Simulation summary

* Sb4TeS5, two-dimensional (2D) nanosheet: HSE06+D3(BJ) (remark: doubtful: it includes the strain energy of another functional's geometry) mixing enthalpy ΔH_mix with respect to Sb2Te3 and Sb2S3 in the same 2D structure 20.94 meV/atom
* Sb2TeS2, two-dimensional (2D) nanosheet: PBEsol+D3(BJ) (remark: doubtful: it includes the strain energy of another functional's geometry) mixing enthalpy ΔH_mix with respect to Sb2Te3 and Sb2S3 in the same 2D structure 39.44 meV/atom